Simulation summary

We ran optB88-vdW on a 2D form of monoclinic S6 Ta2 W1 in Cm, no. 8 (1L) and found that its density of states within about 0.2 eV of the Fermi energy is 0.548 states/eV per atom.
We ran r2SCAN on a (111)-oriented surface of cubic titanium(II) hydride (5.1 Å thick) and found that its density of states within about 0.2 eV of the Fermi energy is 0.596 states/eV per atom.
We ran PBE on tetragonal As2 Co2 Sr1 in I4/mmm, no. 139 and found that its density of states within about 0.2 eV of the Fermi energy is 0.681 states/eV per atom, its degree of spin polarisation around EF is 27.01 % and its maximum local spin moment is 0.526 μB.
When a (110)-oriented surface of tetragonal Cr1 N2 Ti1 in P4/mmm, no. 123 (6.2 Å thick) is calculated with r2SCAN, the density of states within about 0.2 eV of the Fermi energy is 0.167 states/eV per atom, the degree of spin polarisation around EF is -32.74 % and the maximum local spin moment is 3.057 μB.
When a (001)-oriented surface of cubic MnS (manganese monosulfide) in Fm3̄m, no. 225 (9.9 Å thick) is calculated with LDA (remark: not the ground state), the density of states within about 0.2 eV of the Fermi energy is 0.791 states/eV per atom, the degree of spin polarisation around EF is -33.53 % and the maximum local spin moment is 3.716 μB.
We ran PBEsol on a (010)-oriented surface of pyrite palladium diselenide (12.7 Å thick) and found that its density of states within about 0.2 eV of the Fermi energy is 0.459 states/eV per atom.
We ran LDA (VWN) on a 2D form of monoclinic S4 Ti1 V1 in P2/m, no. 10 (1L) and found that its density of states within about 0.2 eV of the Fermi energy is 0.597 states/eV per atom.
We ran PBE+D4 on trigonal Ga1 In1 N1 Sb1 in P3m1, no. 156 and found that its density of states within about 0.2 eV of the Fermi energy is 0.213 states/eV per atom.
When a (0001) surface slab of Au1 Mg3 (approximately 8 Å thick, with In on the outermost Mg sites) is calculated with PBEsol, the density of states within about 0.2 eV of the Fermi energy is 0.373 states/eV per atom.
When a (010)-oriented surface of monoclinic Ni3 Pd1 Si4 in P2₁/m, no. 11 (5.1 Å thick) is calculated with r2SCAN, the density of states within about 0.2 eV of the Fermi energy is 0.451 states/eV per atom.
When a (101̄1)-oriented surface of rhombohedral Ge1 Sb2 Se4 in R3̄m, no. 166 (10.6 Å thick) is calculated with LDA (remark: doubtful), the density of states within about 0.2 eV of the Fermi energy is 0.421 states/eV per atom.
When a (112̄0)-oriented surface of trigonal Cu1 S1 Se1 Zn1 in P3m1, no. 156 (5.7 Å thick) is calculated with PBEsol, the density of states within about 0.2 eV of the Fermi energy is 0.791 states/eV per atom.
We ran PBEsol on a (100)-oriented surface of tetragonal NaFeAs (sodium iron arsenide) in P4/nmm, no. 129 (7.7 Å thick) (remark: doubtful) and found that its density of states within about 0.2 eV of the Fermi energy is 1.176 states/eV per atom.
We ran PBEsol on a (001)-oriented surface of monoclinic Ge1 Si1 Ti1 in P2/c, no. 13 (8.4 Å thick) and found that its density of states within about 0.2 eV of the Fermi energy is 0.577 states/eV per atom.
When tetragonal Al2 Nb1 Ru1 Ti1 in I4mm, no. 107 is calculated with LDA, the density of states within about 0.2 eV of the Fermi energy is 0.739 states/eV per atom.
When Zr in Fm-3m is calculated with PBEsol, the density of states within about 0.2 eV of the Fermi energy is 1.428 states/eV per atom and the mean magnitude of the group velocity on the Fermi surface is 5.079 10⁵ m/s.
When a 2D form of monoclinic Hf2 Se3 Te3 Zr1 in Cm, no. 8 (2L) is calculated with r2SCAN, the density of states within about 0.2 eV of the Fermi energy is 0.113 states/eV per atom.
When Fe0.5Co0.5 (alloy) is measured, the ordered moment is 2.9 μB (for Fe, neutron diffraction). When orthorhombic Co1 Fe1 in Imma, no. 74 is calculated with PBE, the density of states within about 0.2 eV of the Fermi energy is 0.664 states/eV per atom, the mean magnitude of the group velocity on the Fermi surface is 3.903 10⁵ m/s, the degree of spin polarisation around EF is -57.02 % and the maximum local spin moment is 2.724 μB.
We ran rev-vdW-DF2 on a 2D form of tetragonal Cu1 O2 Sn1 in P4mm, no. 99 (1L) and found that its density of states within about 0.2 eV of the Fermi energy is 0.236 states/eV per atom.
When a (001)-oriented surface of monoclinic Co1 Ge1 Ni1 Si1 in P2₁, no. 4 (4.6 Å thick) is calculated with LDA, the density of states within about 0.2 eV of the Fermi energy is 0.756 states/eV per atom.
When the (110) surface of WGeSi in I4mm (9.2 Å film) is calculated with r2SCAN, the density of states within about 0.2 eV of the Fermi energy is 0.513 states/eV per atom.
When fcc copper is calculated with PBEsol+D3(BJ), the density of states within about 0.2 eV of the Fermi energy is 0.298 states/eV per atom and the mean magnitude of the group velocity on the Fermi surface is 10.94 10⁵ m/s.
When a (010) surface slab of In2 Mg1 (~9 Å slab cut parallel to {001} of the tetragonal parent structure, with Al occupying the outermost In sites) is calculated with LDA, the density of states within about 0.2 eV of the Fermi energy is 0.451 states/eV per atom.
We ran LDA (VWN) on orthorhombic Al2 Ti1 in Cmmm, no. 65 and found that its density of states within about 0.2 eV of the Fermi energy is 0.453 states/eV per atom.